## CdAu<sub>2</sub>Se<sub>2</sub> (C222, no. 21)
DFT-HSE06 results
computed least direct gap: 1.19 eV